Task: estimate the r2SCAN+rVV10 result for a full inhibitor layer of butyl(dimethylamino)dimethylsilane (bound by SiMe2(nBu)(NMe2) → SiC8H20N* + ½ H2) on bare W(110) (1.48 nm² cell, 2.0 molecules per nm²).
Answer: mean d(C-W) of the bonds to the surface 2.35 Å, mean d(N-W) of the bonds to the surface 2.41 Å, mean fragment charge (Bader) for the largest adsorbed piece of a molecule -0.67 e and Δμ per cell vs. the uninhibited surface (positive for positive end outward) 1.73 e Å